{"compound": "amorphous InGaZnO4 of low density (5.53 g/cm³)", "system": "O atom (bonded to 2 In and 2 Zn; 2.82 Å from the defect) at an O vacancy holding one H (charge +1; as H on metal; the missing O was bonded to 1 In, 1 Ga and 2 Zn; nearest metals Ga at 1.9 Å, Zn at 2.0 Å, In at 2.3 Å, Zn at 2.6 Å and Ga at 3.5 Å)", "method": "LAK on r²SCAN geometries", "remark": "such values missed their lab check; a learned potential made the glass", "¹⁷O quadrupolar coupling constant C_Q [MHz]": 2.05}